Simulation summary

SrCaZn2Si2 (P-3m1) by r2SCAN → maximum ρλ over the transport axes 148 ×10⁻¹⁶ Ω m²